Calculated properties

HSE06@PBE run on InSb (indium(III) antimonide), (110)-cut slab, thickness ≈ 12 Å, P substituted for the outermost Sb finished: EA = 4.47 eV
DFT-PBEsol run on TaW₂Ge₂Si₄ in Cm, #8 finished: shortest interatomic distance d_min = 2.618 Å